First-principles data

compound  symmetry  theory  result
Al<sub>3</sub>Hf<sub>2</sub>C<sub>4</sub> (0001) surface  P6<sub>3</sub>/mmc  DFT-r2SCAN  surface energy 1.7 J/m²
CaBa<sub>7</sub>Ge<sub>8</sub>O<sub>24</sub>  P1  DFT-HSE06  calculated least direct gap 5.50 eV; calculated band gap with spin-orbit coupling 5.39 eV; density 4.85 g/cm³; energy above competing phases 36 meV/atom